First-principles data

[PBE0-D3(BJ)//ωB97X-D3(BJ)] gas-phase protolysis Rh(cod)Cp + HBr → Rh(cod)Br + CpH, cod: 1,5-cyclooctadiene (remark: the same calculation in ωB97M-V missed its lab check on transition metals' reaction enthalpies): ΔH of reaction at 298 K = 55.9 kJ mol⁻¹
[ωB97M-V//ωB97X-D3(BJ)] protonolysis reaction GeCl₄(g) + H₂O₂(g) → GeCl₃OOH(g) + HCl(g): ΔH of reaction at 298 K = 28.9 kJ mol⁻¹, ΔG of reaction at 100 °C and 1 bar = 27.4 kJ mol⁻¹, ΔG of reaction at 200 °C and 1 bar = 27.0 kJ mol⁻¹, ΔG of reaction at 300 °C and 1 bar = 26.5 kJ mol⁻¹, ΔG of reaction at 400 °C and 1 bar = 26.0 kJ mol⁻¹
[PBE0-D3(BJ)//ωB97X-D3(BJ)] gas-phase abstraction Ti(CH3CH(CH3)O)4 + H → Ti(CH3CH(CH3)O)3(CH3C(CH3)O) + H2 (remark: the same calculation in ωB97M-V missed its lab check on transition metals' reaction enthalpies): ΔH of reaction at 298 K = -57.0 kJ mol⁻¹
[r2SCAN-D4//ωB97X-D3(BJ)] exchange reaction Ti(CH₃)₂Br₂(g) + Al(CH₃)₃(g) → Ti(CH₃)₃Br(g) + Al(CH₃)₂Br(g) (remark: not checked against measurements): ΔH of reaction at 298 K = 22.1 kJ mol⁻¹
[PW6B95-D3(BJ)//ωB97X-D3(BJ)] insertion channel of the gas-phase SiF₂ + HfI₄ reaction leading to Hf(SiF₂I)I₃ (remark: the same calculation in ωB97M-V missed its lab check on transition metals' reaction enthalpies; the bond is only partly broken in the product): ΔH of reaction at 298 K = -47.6 kJ mol⁻¹
[PBE0-D3(BJ)//ωB97X-D3(BJ)] the gas-phase protolysis Ti(CH3)Cl3 + CH3CH(CH3)OH → Ti(CH3CH(CH3)O)(CH3)Cl2 + HCl (remark: the same calculation in ωB97M-V missed its lab check on transition metals' reaction enthalpies): ΔH of reaction at 298 K = -11.1 kJ mol⁻¹
[PW6B95-D3(BJ)//ωB97X-D3(BJ)] bimolecular gas-phase abstraction step Br + Ga(C₂H₅)₃ → Ga(C₂H₄)(C₂H₅)₂ + HBr: ΔH of reaction at 298 K = 0.4 kJ mol⁻¹
[PBE0-D3(BJ)//ωB97X-D3(BJ)] the gas-phase protolysis Al(CH3)3 + HBr → Al(CH3)2Br + CH4: ΔH of reaction at 298 K = -173.8 kJ mol⁻¹